* Ti2HgI2Br2 [C2/m]: PBEsol (remark: doubtful: the gap is so narrow that the bands may be inverted) mh* (harmonic average over directions) 1.251 m₀
* cubic NbRhPb [F-43m]: HSE06 (remark: doubtful) mh* (harmonic average over directions) 0.613 m₀
* BaNbSbO6 [Cm]: r2SCAN (remark: doubtful) mh* (harmonic average over directions) 3.761 m₀
* trigonal KTlS [P3m1]: LDA mh* (harmonic average over directions) 0.927 m₀, Voigt–Reuss–Hill shear modulus 10.73 GPa, Hill-averaged Young's modulus 27.95 GPa, elastic constant C11 39.32 GPa, elastic constant C12 13.95 GPa
* orthorhombic Mg4SSeTe2 [Amm2]: r2SCAN (remark: doubtful) mh* (harmonic average over directions) 0.557 m₀
* trigonal La4Sc2O9 [P-3m1]: r2SCAN mh* (harmonic average over directions) 1.780 m₀
* orthorhombic BeHgCdS3 [Imm2]: PBEsol mh* (harmonic average over directions) 0.288 m₀, Voigt–Reuss–Hill shear modulus 23.78 GPa, Hill-averaged Young's modulus 64.10 GPa, νH 0.348, vL (polycrystal) 4.285 km s⁻¹
* CaHfIrAl [F-43m]: PBEsol (remark: doubtful) mh* (harmonic average over directions) 0.700 m₀
* Bi4As2S3 [P-3m1]: rVV10 mh* (harmonic average over directions) 0.210 m₀, Voigt–Reuss–Hill shear modulus 27.59 GPa, Hill-averaged Young's modulus 68.65 GPa, elastic constant C11 100.2 GPa, elastic constant C12 27.58 GPa
* CaLaZnNbO6 [P1]: PBEsol (remark: doubtful) mh* (harmonic average over directions) 0.713 m₀
* cubic BaSrAuP [F-43m]: LDA mh* (harmonic average over directions) 0.233 m₀
* monoclinic GaAl4P2N3 [C2]: LMBJ (remark: doubtful) mh* (harmonic average over directions) 2.337 m₀
* orthorhombic HgCu2SiS2Se2 [Fmm2]: TASK mh* (harmonic average over directions) 0.454 m₀
* trigonal MgZn3Se3Te [P3m1]: WC mh* (harmonic average over directions) 0.259 m₀
* orthorhombic MgSiO3 [Pmma]: rev-vdW-DF2 mh* (harmonic average over directions) 2.063 m₀, energy relative to the Cmcm phase -104.6 meV atom⁻¹
* orthorhombic VIn3O4Cl4 [Fmm2]: rev-vdW-DF2+U (remark: doubtful) mh* (harmonic average over directions) 3.159 m₀